Compound, Theory, Remark, Result
bilayer MoCu2Se4, r²SCAN+rVV10, this method failed a lab check: work of separation, work of separation 0.320 J m-2
GaAs/In0.25Al0.125Ga0.625As0.375P0.625 heterojunction grown on GaAs(001), HSE06 + SOC, -, conduction band step from GaAs to In0.25Al0.125Ga0.625As0.375P0.625 0.239 eV; valence band step from In0.25Al0.125Ga0.625As0.375P0.625 to GaAs 0.287 eV; calculated band gap of GaAs 1.30 eV; calculated band gap of In0.25Al0.125Ga0.625As0.375P0.625 1.83 eV
P3121 Se(10-10) on P3221 SiO2(10-10), r²SCAN+rVV10, -, shortest nearest-neighbor distance across the interface 1.93 Å
orthorhombic ZrPtGe(101)/tetragonal Ba3SiO5(112), r²SCAN+rVV10, -, shortest nearest-neighbor distance across the interface 2.09 Å; interface dipole (ID) 3.45 eV